formula  theory  remark  result
the reaction cyclo[C(CHCH)CH(O)CHCHCHCH]* + O* → cyclo[C(CHC)CH(O)CHCHCHCH]* + OH* on Ru(10-11)  harmonic transition-state theory on optB88-vdW//rev-vdW-DF2  the same calculation in rev-vdW-DF2 missed its lab check on barriers  log10 of the forward rate constant in s⁻¹ (200 °C, per site at unit coverages) 0.2; log10 of the forward rate constant in s⁻¹ (300 °C, per site at unit coverages) 2.4; log10 of the forward rate constant in s⁻¹ (400 °C, per site at unit coverages) 3.9; log10 of the backward rate constant in s⁻¹ (300 °C, per site at unit coverages) 4.0
RhCl(CO)2 + Al → Rh(CO)2 + AlCl reaction with all species adsorbed on Rh(211)  harmonic transition-state theory on optB88-vdW//rev-vdW-DF2  the same calculation in rev-vdW-DF2 missed its lab check on barriers; a lower path, on which other bonds change too, may exist  log10 of the forward rate constant in s⁻¹ (200 °C, per site at unit coverages) 10.7; log10 of the forward rate constant in s⁻¹ (300 °C, per site at unit coverages) 11.1; log10 of the forward rate constant in s⁻¹ (400 °C, per site at unit coverages) 11.3; log10 of the backward rate constant in s⁻¹ (300 °C, per site at unit coverages) 6.6
the reaction Al(CH3)3Br* → Al(CH3)2Br* + CH3* on Mo(110)  harmonic transition-state theory on optB88-vdW//rev-vdW-DF2  the same calculation in rev-vdW-DF2 missed its lab check on barriers; an adsorbate has partly split; a pose with a barely broken bond is lower; the path may rise further; only an estimate, as no saddle converged; a reactant or product has no intact minimum; further bonds break past the saddle  log10 of the forward rate constant in s⁻¹ (200 °C) 10.1; log10 of the forward rate constant in s⁻¹ (300 °C) 10.4; log10 of the forward rate constant in s⁻¹ (400 °C) 10.6
loss of one H atom from adsorbed IrH(PF3)4 to the Al/Ir-terminated IrAl(110) surface, leaving Ir(PF3)4* and H*  harmonic transition-state theory on rev-vdW-DF2  this method missed its lab check on barriers; no saddle, as the path falls straight to the products; further bonds break past the saddle  log10 of the forward rate constant in s⁻¹ (200 °C) 7.9; log10 of the forward rate constant in s⁻¹ (300 °C) 8.7; log10 of the forward rate constant in s⁻¹ (400 °C) 9.3; log10 of the backward rate constant in s⁻¹ (300 °C, per site at unit coverages) -1.3; log10 of the reaction probability per collision from the gas (300 °C) -4.4
SiH2F(a) → SiHF(a) + H(a) on the Ir(111) facet  harmonic transition-state theory on rev-vdW-DF2  this method missed its lab check on barriers; the saddle is mainly another motion than the bond's breaking  log10 of the forward rate constant in s⁻¹ (200 °C) 12.1; log10 of the forward rate constant in s⁻¹ (300 °C) 12.1; log10 of the forward rate constant in s⁻¹ (400 °C) 12.1; log10 of the backward rate constant in s⁻¹ (300 °C, per site at unit coverages) 2.6
elementary step SiBr3* → SiBr2* + Br* on Si-terminated MoSi2(10-11) (hexagonal phase)  harmonic transition-state theory on rev-vdW-DF2  this method missed its lab check on barriers; the surface itself rearranges  log10 of the forward rate constant in s⁻¹ (200 °C) 11.6; log10 of the forward rate constant in s⁻¹ (300 °C) 11.8; log10 of the forward rate constant in s⁻¹ (400 °C) 12.0; log10 of the backward rate constant in s⁻¹ (300 °C, per site at unit coverages) 3.6
surface reaction Ta(CH3O)(NH)(ads) + H(ads) → Ta(NH)(ads) + CH3OH(ads) on N-terminated ε-TaN(10-11)  harmonic transition-state theory on rev-vdW-DF2  this method missed its lab check on barriers; only an estimate, as no saddle converged  log10 of the forward rate constant in s⁻¹ (200 °C, per site at unit coverages) -13.5; log10 of the forward rate constant in s⁻¹ (300 °C, per site at unit coverages) -8.7; log10 of the forward rate constant in s⁻¹ (400 °C, per site at unit coverages) -5.4; log10 of the backward rate constant in s⁻¹ (300 °C, per site at unit coverages) 10.1
loss of one H atom from adsorbed Si3H8 to the surface, forming SiH3SiH2SiH2* and H*, on Si-terminated TiSi2 (C54) (111)  harmonic transition-state theory on optB88-vdW//rev-vdW-DF2  the same calculation in rev-vdW-DF2 missed its lab check on barriers; it probably has a faster way to split  log10 of the forward rate constant in s⁻¹ (200 °C) 10.1; log10 of the forward rate constant in s⁻¹ (300 °C) 10.6; log10 of the forward rate constant in s⁻¹ (400 °C) 10.9; log10 of the backward rate constant in s⁻¹ (300 °C, per site at unit coverages) 8.0; log10 of the reaction probability per collision from the gas (300 °C) -1.4
the reaction AlH(CH3)2* → Al(CH3)2* + H* on Al-terminated Al3Ti(110)  harmonic transition-state theory on r2SCAN+rVV10//rev-vdW-DF2  the same calculation in rev-vdW-DF2 missed its lab check on barriers  log10 of the forward rate constant in s⁻¹ (200 °C) 9.0; log10 of the forward rate constant in s⁻¹ (300 °C) 9.8; log10 of the forward rate constant in s⁻¹ (400 °C) 10.4; log10 of the backward rate constant in s⁻¹ (300 °C, per site at unit coverages) 9.7; log10 of the reaction probability per collision from the gas (300 °C) 0.0
surface reaction Al(CH3)3I(ads) + TaI4(ads) → Al(CH3)2I(ads) + Ta(CH3)I4(ads) on Al-terminated Al3Ta(110)  harmonic transition-state theory on optB88-vdW//rev-vdW-DF2  the same calculation in rev-vdW-DF2 missed its lab check on barriers; only an estimate, as no saddle converged; further bonds break past the saddle  log10 of the forward rate constant in s⁻¹ (200 °C, per site at unit coverages) -2.0; log10 of the forward rate constant in s⁻¹ (300 °C, per site at unit coverages) 0.4; log10 of the forward rate constant in s⁻¹ (400 °C, per site at unit coverages) 2.1; log10 of the backward rate constant in s⁻¹ (300 °C, per site at unit coverages) 6.8
reaction Ni(EtCp)2* → Ni(cyclo[C(CHCH3)CHCHCHCH])(EtCp)* + H* on Ni-terminated δ-Ni2Si(100) (axes b < a < c)  harmonic transition-state theory on optB88-vdW//rev-vdW-DF2  the same calculation in rev-vdW-DF2 missed its lab check on barriers  log10 of the forward rate constant in s⁻¹ (200 °C) 6.5; log10 of the forward rate constant in s⁻¹ (300 °C) 7.6; log10 of the forward rate constant in s⁻¹ (400 °C) 8.3; log10 of the backward rate constant in s⁻¹ (300 °C, per site at unit coverages) -11.0; log10 of the reaction probability per collision from the gas (300 °C) 0.0
loss of one H atom from adsorbed Ti(NH3)F2 to the N/Ti-terminated TiN(100) surface, leaving Ti(NH2)F2* and H*  harmonic transition-state theory on r2SCAN+rVV10//rev-vdW-DF2  the same calculation in rev-vdW-DF2 missed its lab check on barriers; the barrier may be too low, as DFT didn't follow the whole path  log10 of the forward rate constant in s⁻¹ (200 °C) 6.5; log10 of the forward rate constant in s⁻¹ (300 °C) 7.5; log10 of the forward rate constant in s⁻¹ (400 °C) 8.2; log10 of the backward rate constant in s⁻¹ (300 °C, per site at unit coverages) 4.2